Computed values

Calculations on KNdO6Ti2 [P2/m, no. 10] with r²SCAN yield a volume per atom of 15.2 Å³ per atom.